DFT results

When ScHf4Co5 (space group P4/mmm) is calculated with r²SCAN, the ⟨q_Bader⟩(Sc) is 1.47 e, the ⟨q_Bader⟩(Hf) is 1.38 e and the ⟨q_Bader⟩(Co) is -1.40 e.
When orthorhombic Ga₉Mn₂Sc₃ (space group Immm) is calculated with r²SCAN, the ⟨q_Bader⟩(Sc) is 1.49 e, the ⟨q_Bader⟩(Mn) is 0.16 e and the ⟨q_Bader⟩(Ga) is -0.53 e.
We ran r²SCAN on tetragonal In₂Ti₆N (space group I4/mmm) and found that its ⟨q_Bader⟩(Ti) is 0.86 e, its ⟨q_Bader⟩(In) is -1.58 e and its ⟨q_Bader⟩(N) is -2.01 e.
We ran r²SCAN on Sr2Pd4In3Ga (space group P-4m2) and found that its ⟨q_Bader⟩(Sr) is 1.43 e, its ⟨q_Bader⟩(Pd) is -0.94 e, its ⟨q_Bader⟩(In) is 0.25 e and its ⟨q_Bader⟩(Ga) is 0.12 e.
When tetragonal InRh₃Y₄ (space group P4/mmm) is calculated with r²SCAN, the ⟨q_Bader⟩(Y) is 1.59 e, the ⟨q_Bader⟩(Rh) is -1.76 e and the ⟨q_Bader⟩(In) is -1.09 e.
We ran r²SCAN on orthorhombic BeTlF₃ (space group Pnma) and found that its ⟨q_Bader⟩(Tl) is 0.89 e, its ⟨q_Bader⟩(Be) is 1.78 e and its ⟨q_Bader⟩(F) is -0.89 e.
When tetragonal Pt₆MnNb (space group P4/mmm) is calculated with r²SCAN, the ⟨q_Bader⟩(Nb) is 1.76 e, the ⟨q_Bader⟩(Mn) is 1.10 e and the ⟨q_Bader⟩(Pt) is -0.48 e.
We ran r²SCAN on orthorhombic Ag₂NiLa (space group Cmcm) and found that its ⟨q_Bader⟩(La) is 1.45 e, its ⟨q_Bader⟩(Ni) is -0.39 e and its ⟨q_Bader⟩(Ag) is -0.53 e.